First-principles data

When monoclinic Na₂MgNi₃O₈ [C2/m] is calculated with r2SCAN+U, the share of the heat-carrying phonons' scattering that is by four-phonon collisions at 300 K by the Boltzmann equation in r2SCAN+U is 14 %, the lattice thermal conductivity in its best direction at 300 K by the Boltzmann equation in r2SCAN+U is 14.61 W/(m K), the free path beyond which half of the heat is carried at 300 K by the Boltzmann equation in r2SCAN+U is 21.1 nm and the mean lattice thermal conductivity with one isotope of each element at 300 K by the Boltzmann equation in r2SCAN+U is 10.91 W/(m K).